Calculated properties

When Ir4LaSc (#216) is calculated with r2SCAN meta-GGA, the Im ε_inter at ħω = 3 eV is 11 and the Im ε_inter at ħω = 5 eV is 8.0.

We ran r2SCAN meta-GGA on GaMg4Sn3 (#25) and found that its Im ε_inter at ħω = 3 eV is 20 and its Im ε_inter at ħω = 5 eV is 3.7.

We ran r2SCAN meta-GGA on FeHfMgSc (#99) and found that its Im ε_inter at ħω = 3 eV is 13 and its Im ε_inter at ħω = 5 eV is 7.3.

When Mo2RhB2 (Immm) is calculated with r2SCAN meta-GGA, the Im ε_inter at ħω = 3 eV is 20 and the Im ε_inter at ħω = 5 eV is 12.

We ran r2SCAN+rVV10 on CaPSn (#129) and found that its Im ε_inter at ħω = 0.5 eV is 2.1, its Im ε_inter at ħω = 0.75 eV is 2.5, its Im ε_inter at ħω = 1 eV is 6.1, its Im ε_inter at ħω = 1.25 eV is 11, its Im ε_inter at ħω = 1.5 eV is 5.5 and its Im ε_inter at ħω = 2 eV is 7.9.

We ran r2SCAN meta-GGA on Au2In8Ir3 (#65) and found that its Im ε_inter at ħω = 3 eV is 13 and its Im ε_inter at ħω = 5 eV is 7.7.

We ran r2SCAN meta-GGA on Ge2Mg5Sn2 (#64) and found that its Im ε_inter at ħω = 0.5 eV is 48, its Im ε_inter at ħω = 0.75 eV is 32, its Im ε_inter at ħω = 1 eV is 25, its Im ε_inter at ħω = 1.25 eV is 23, its Im ε_inter at ħω = 1.5 eV is 35 and its Im ε_inter at ħω = 2 eV is 35.

When Al6AuSr (#123) is calculated with r2SCAN meta-GGA, the Im ε_inter at ħω = 0.5 eV is 36, the Im ε_inter at ħω = 0.75 eV is 28, the Im ε_inter at ħω = 1 eV is 32, the Im ε_inter at ħω = 1.25 eV is 25, the Im ε_inter at ħω = 1.5 eV is 23 and the Im ε_inter at ħω = 2 eV is 22.

When HfPd2 (#63) is calculated with r2SCAN meta-GGA, the Im ε_inter at ħω = 3 eV is 14 and the Im ε_inter at ħω = 5 eV is 14.

We ran r2SCAN meta-GGA on Au3CaY2 (#123) and found that its Im ε_inter at ħω = 0.5 eV is 62, its Im ε_inter at ħω = 0.75 eV is 36, its Im ε_inter at ħω = 1 eV is 19, its Im ε_inter at ħω = 1.25 eV is 10, its Im ε_inter at ħω = 1.5 eV is 7.3 and its Im ε_inter at ħω = 2 eV is 4.8.

We ran r2SCAN meta-GGA on BiSi2Zr5 (#140) and found that its Im ε_inter at ħω = 3 eV is 12 and its Im ε_inter at ħω = 5 eV is 11.

When AsCrNi5 (#123) is calculated with r2SCAN meta-GGA, the Im ε_inter at ħω = 0.5 eV is 68, the Im ε_inter at ħω = 0.75 eV is 45, the Im ε_inter at ħω = 1 eV is 42, the Im ε_inter at ħω = 1.25 eV is 42, the Im ε_inter at ħω = 1.5 eV is 47 and the Im ε_inter at ħω = 2 eV is 28.